When a P-for-Se substitution in a sheet of SnSe2 (substituted fraction x = 1/24) is calculated with HSE06 hybrid DFT (remark: doubtful: it includes the strain energy of another functional's geometry), the substitution energy E_sub is 2.43 eV.

We ran MS0 on a neutral In-on-Al antisite (site 4 of 9) in InAl9Sb10 in P1 (40-atom cell) and found that its computed maximum gap around the Fermi energy is 1.385 eV and its computed E_LUMO − E_HOMO is 1.385 eV.

When V3GeO8 in No. 71 is calculated with r2SCAN meta-GGA (remark: doubtful: the cell and its end members may not have kept one structure), the excess enthalpy over a mechanical mixture of P42/mnm GeO2 and P42/mnm VO2 is 13.36 meV/atom.

When a Mo-for-W substitution in WTi2VC4 in No. 2 (substituted fraction x = 1/4) is calculated with r2SCAN meta-GGA, the near-Fermi-level density of states (DOS, window half-width ≈ 0.4 eV) is 0.366 states/eV per atom.

We ran OFR2 on ZrTi5Ge3 in No. 38 (remark: doubtful: it includes the strain energy of another functional's geometry) and found that its excess enthalpy over a mechanical mixture of P-62m Zr2Ge and P-62m Ti2Ge is 64.94 meV/atom.

We ran optB88-vdW on a Si-for-Al substitution (site 5 of 7) in GaAl7P7As in No. 8 (7.14% Si doping) and found that its computed maximum gap around the Fermi energy is 1.446 eV and its computed E_LUMO − E_HOMO is 0.000 eV.

We ran DFT-LDA on the (101) surface of IrO2 in No. 136 (7.7-Å-thick slab) and found that its work function φ is 5.61 eV.

When the (110) surface of Pt5PdCu4 in P4/mmm (5.8 Å film) is calculated with DFT (PBEsol), the E_surf is 2.17 J/m².

We ran HSE06 hybrid DFT on the (110) surface of In3Se2S2 in No. 12 (11.1-Å-thick slab) and found that its work function φ is 5.26 eV.

We ran r2SCAN meta-GGA on a Cd-for-Mg substitution (next to 9 Mg and 3 Zr) in Mg3Zr2 in No. 166 (3.7% Cd doping) and found that its a is 3.225 Å, its length of lattice vector c is 38.76 Å, its average of the 12 shortest interatomic distances from the doping site is 3.198 Å and its ΔV_atom/V_atom is -0.296 %.

When the (0001) surface of Sc3Ga in No. 194 (9.8-Å-thick slab) is calculated with MS0 (remark: doubtful: it includes the strain energy of another functional's geometry), the E_surf is 1.23 J/m².

We ran HSE06 hybrid DFT on the (10-10) surface of Zr2MoB6 in No. 191 (9.3-Å-thick slab) and found that its computed bandgap energy is 0.00 eV.